Computed values

r2SCAN+rVV10 gives triclinic Co₂Mn₂O₈H₃ (P1, no. 1) a net magnetic moment μ of 0.20 μ_B/atom.